Simulation summary

- non-crystalline In-Ga oxide of metal composition In:Ga = 1:1, O atom (bonded to 4 In; 2.67 Å from the defect) at an O vacancy (charge 0; the missing O was bonded to 3 In; nearest metals In at 1.8 Å, In at 2.0 Å, In at 2.0 Å, Ga at 3.2 Å and In at 3.6 Å): LAK on r²SCAN geometries (remark: such values missed their lab check; a learned potential made the glass) electric quadrupole coupling constant C_Q of the O-17 nucleus 2.07 MHz
- CH3CCH on Ir(111): RPBE//rev-vdW-DF2 (remark: the same calculation in rev-vdW-DF2 missed its lab check) adsorption energy, with more negative values meaning stronger binding -2.09 eV, formation energy (reference species: CH4(g), H2(g)) 2.88 eV